DFT results

amorphous InGaZnO4 with a low mass density of 5.53 g cm⁻³, O atom (bonded to 4 In; 3.03 Å from the defect) at an O vacancy holding one H (charge +1; as H on metal; the missing O was bonded to 2 In and 1 Ga; nearest metals Ga at 2.0 Å, In at 2.1 Å, In at 2.7 Å, Ga at 3.0 Å and Zn at 3.3 Å) / DFT-r2SCAN (remark: not checked against measurements; a learned potential made the glass; without the cell's charged background, about 0.2 eV higher per unit of positive charge; with the core hole its sign may differ) / initial-state O 1s core-level binding energy shift relative to the O average in the defect-free film: -0.10 eV / initial-state oxygen 1s core-electron binding energy minus that of the same atom without the defect: 0.12 eV